Calculated properties

Q: What does RPBE//rev-vdW-DF2 give for the reaction CH3OH* + Cl* → CH3O* + HCl* on Mo(110) (remark: probably too high; no saddle, and the path may rise further)?
A: The energy barrier of the proposed pathway from the isolated adsorbed reactants is 1.44 eV.

Q: What does RPBE//rev-vdW-DF2 give for the reaction CuI* + BH2* → Cu* + BH2I* on Cu(111) (remark: no saddle was found on the path; a reactant or product has no intact minimum)?
A: The energy barrier of the proposed pathway from the isolated adsorbed reactants is 0.30 eV.

Task: estimate the RPBE//rev-vdW-DF2 result for HCl* + O* → OH* + Cl* on the mixed aluminum–rhodium-terminated (110) surface of RhAl (remark: no saddle, as the path falls straight to the products; the top lies below the separated reactants or products).
Answer: energy barrier of the proposed pathway from the isolated adsorbed reactants -0.09 eV

Task: estimate the optB88-vdW//rev-vdW-DF2 result for the surface step WO<sub>2</sub>Cl<sub>2</sub>* + H* → WO<sub>2</sub>Cl* + HCl* on the (110) face of tungsten (remark: the same calculation in rev-vdW-DF2 missed its lab check; a pose with a barely broken bond is lower; probably too high; no saddle, and the path may rise further).
Answer: energy barrier of the proposed pathway from the isolated adsorbed reactants 2.09 eV